Simulation summary

crystal & symmetry & system & functional & remark & transverse strain along [-12-10] at 18% compressive strain [%] & transverse strain along [-12-10] at 20% compressive strain [%] & transverse strain along [-12-10] at 21% compressive strain [%] & transverse strain along [-12-10] at 21.5% compressive strain [%] \\
\hline
LiTaO3 & R3c & LiNbO3-type structure, in compression along [10-10], other stresses relaxed & r²SCAN & past the first instability in r2SCAN & 2.3 & 2.5 & 2.5 & 2.4 \\